| Formula | Space group | Theory | K$_0$ [GPa] |
|---|---|---|---|
| Ti$_3$Mn$_3$GaGe$_2$ | #189 | r²SCAN | 112 |
| Cu2Ge3As2Te2 | Cmc21 | r2SCAN+rVV10 | 66 |
| U$_8$TiMo$_2$Ru | #47 | LDA | 205 |
| LaTeS | #129 | r²SCAN | 65 |
| Y$_3$Pd$_7$Au$_2$ | #65 | r2SCAN+rVV10 | 145 |
| RbPtIr$_2$O$_6$ | #65 | r²SCAN | 199 |
| MgZr$_4$N$_6$ | #12 | r²SCAN | 185 |
| Pd$_{17}$Ga$_5$Th$_{10}$O$_{18}$ | #139 | r²SCAN | 180 |
| Cu5Sc3Se7 | P3 | r2SCAN+rVV10 | 78 |
| TiOS | I4/m | r2SCAN+rVV10 | 96 |
| Bi2CoMnO6 | C2/c | r2SCAN+U | 131 |
| TaIr$_6$InB | #216 | r²SCAN | 305 |
| CdIn$_4$P$_4$Se | #160 | r2SCAN+rVV10 | 67 |
| Li$_2$Al$_4$NbVN$_8$ | #4 | r²SCAN | 144 |
| Hf2Ta2C2AsP | P63mc | r²SCAN | 217 |
| 1T-SnSe2 | P-3m1 | r2SCAN+rVV10 | 33 |
| D024 ZrPd$_3$ | #194 | r2SCAN+rVV10 | 195 |
| FeSbSe | #14 | r2SCAN+rVV10 | 123 |
| Ta$_9$B$_8$ | #119 | r²SCAN | 293 |
| ReAlGe | #107 | r²SCAN | 207 |
| Ba$_2$SrOs$_3$Ir$_3$B$_6$ | #22 | r²SCAN | 167 |
| HfZrNbAl | #38 | r²SCAN | 122 |
| Mg2ZrAlB8 | P2/m | r²SCAN | 177 |
| NbTcSi | P-62m | r²SCAN | 243 |